At the LDA level, SnGe3C2 (P3m1) (biaxial ε∥ = +0.8%, (0001) plane) shows an electronic DOS in a window of about ±0.2 eV centered on the Fermi energy of 0.115 states/eV per atom. At the r2SCAN level, WGe2 (I4/mmm) shows an electronic DOS in a window of about ±0.2 eV centered on the Fermi energy of 0.210 states/eV per atom and a mean magnitude of the group velocity on the Fermi surface of 4.637 10⁵ m/s. According to PBEsol, Mn2Ge2STe3 (R3m) (remark: not the ground state; doubtful) has an electronic DOS in a window of about ±0.2 eV centered on the Fermi energy of 0.349 states/eV per atom. According to LDA, Nb2WMo (F-43m) has an electronic DOS in a window of about ±0.2 eV centered on the Fermi energy of 0.591 states/eV per atom and a mean magnitude of the group velocity on the Fermi surface of 8.186 10⁵ m/s. At the rev-vdW-DF2 level, TiMo2RuN4 (P-3m1) shows an electronic DOS in a window of about ±0.2 eV centered on the Fermi energy of 0.660 states/eV per atom. At the PBEsol level, NiAs-type CrTe (P63/mmc) shows an electronic DOS in a window of about ±0.2 eV centered on the Fermi energy of 0.730 states/eV per atom, a near-EF spin polarization of 43.07 % and a largest local magnetic moment (spin contribution) of 3.295 μB. Measurements on it find an ordered moment of 2.45 μB (NiAs type, for Cr). According to PBEsol, TiPtZnIn (F-43m) (remark: doubtful: the average over energy may be far from the value at the Fermi level itself, and can even change the other way) has an electronic DOS in a window of about ±0.2 eV centered on the Fermi energy of 0.582 states/eV per atom. According to LDA, Hf2VMo2 (R-3m) has an electronic DOS in a window of about ±0.2 eV centered on the Fermi energy of 1.121 states/eV per atom. At the mBEEF level, YPt6B2 (P6/mmm) (on the lattice of CaPt6B2) shows an electronic DOS in a window of about ±0.2 eV centered on the Fermi energy of 0.279 states/eV per atom. At the PBEsol level, Sc3NiCu2 (Cmmm) (at 2 GPa) shows an electronic DOS in a window of about ±0.2 eV centered on the Fermi energy of 0.682 states/eV per atom. According to vdW-DF-cx, Fe5Al4Si (P4/mmm) has an electronic DOS in a window of about ±0.2 eV centered on the Fermi energy of 1.014 states/eV per atom, a near-EF spin polarization of -55.58 % and a largest local magnetic moment (spin contribution) of 0.729 μB. According to LAK, PtIn2 (Fm-3m) (-1.2% biaxial strain in the (111) plane) has an electronic DOS in a window of about ±0.2 eV centered on the Fermi energy of 0.378 states/eV per atom, a mean magnitude of the group velocity on the Fermi surface of 11.45 10⁵ m/s, a strain energy of 2.298 meV atom⁻¹ and a mean biaxial stress (tension positive) of -1.309 GPa. At the vdW-DF-C09 level, Ca2Ag3Au (R-3m) shows an electronic DOS in a window of about ±0.2 eV centered on the Fermi energy of 0.618 states/eV per atom. At the r²SCAN+rVV10 level, As3AlN3P (P3m1) shows an electronic DOS in a window of about ±0.2 eV centered on the Fermi energy of 0.239 states/eV per atom. According to AM05, ZrTaW2Si2 (Fmm2) has an electronic DOS in a window of about ±0.2 eV centered on the Fermi energy of 0.758 states/eV per atom. At the r2SCAN level, SrLiZn2Ga (Imm2) shows an electronic DOS in a window of about ±0.2 eV centered on the Fermi energy of 0.488 states/eV per atom, a Drude plasma energy ħω_p averaged over directions of 5.341 eV and a bulk resistivity × MFP, directional mean of 12.97 10⁻¹⁶ Ω m². According to LDA, MgZrNi4 (F-43m) has an electronic DOS in a window of about ±0.2 eV centered on the Fermi energy of 0.559 states/eV per atom. According to HSE06, W4CuGa (I422) has an electronic DOS in a window of about ±0.2 eV centered on the Fermi energy of 0.328 states/eV per atom, a G_VRH of 83.61 GPa, a Hill-averaged Young's modulus of 227.2 GPa, a single-crystal elastic constant C11 of 354.2 GPa, a single-crystal elastic constant C12 of 274.9 GPa and a single-crystal elastic constant C13 of 184.1 GPa. According to HSE06, NiHfN2 (I41/amd) (remark: not the ground state; doubtful) has an electronic DOS in a window of about ±0.2 eV centered on the Fermi energy of 0.177 states/eV per atom. At the SCAN+rVV10 level, IrPt3 (P4/mmm) shows an electronic DOS in a window of about ±0.2 eV centered on the Fermi energy of 1.366 states/eV per atom. According to vdW-DF-cx, Ag3B (P6322) has an electronic DOS in a window of about ±0.2 eV centered on the Fermi energy of 0.150 states/eV per atom. According to PBEsol, AgLiMgO2 (C2/m) (in the KLiMgO2 lattice) has an electronic DOS in a window of about ±0.2 eV centered on the Fermi energy of 0.270 states/eV per atom. According to r2SCAN, HfZr2O (Cmmm) has an electronic DOS in a window of about ±0.2 eV centered on the Fermi energy of 0.391 states/eV per atom, a mean magnitude of the group velocity on the Fermi surface of 4.822 10⁵ m/s, a Drude plasma energy ħω_p averaged over directions of 4.039 eV and a bulk resistivity × MFP, directional mean of 17.09 10⁻¹⁶ Ω m². At the PBEsol level, Fe3PtMn2 (Cmmm) (remark: doubtful) shows an electronic DOS in a window of about ±0.2 eV centered on the Fermi energy of 1.169 states/eV per atom, a near-EF spin polarization of -10.81 %, a G_VRH of 142.8 GPa, a Hill-averaged Young's modulus of 338.4 GPa, a largest local magnetic moment (spin contribution) of 1.989 μB and a Poisson's ratio (Hill) of 0.185.